First-principles data

amorphous HfO2 with 6.7 OH per nm², surface Hf atom (bonded to 7 O; 2.6 Å below the adsorbate-free surface's top heavy atom) beside intact adsorbed HfCp(NMe2)3, coverage 0.84 per nm² / r2SCAN ΔSCF on r2SCAN+rVV10 geometries (remark: its lab check passed, but had no case like this; one small patch, and a learned potential made the glass; at best metastable, as a reacted form is lower; a bond of the surface opens; less sure for a transition metal in a compound) / core-level Hf 4f7/2 binding-energy shift (relative to the substrate's own line): 0.55 eV / initial-state part of the Hf 4f7/2 shift (relative to the substrate's own line): 0.43 eV / final-state (screening) part of the Hf 4f7/2 shift (relative to the substrate's own line): 0.12 eV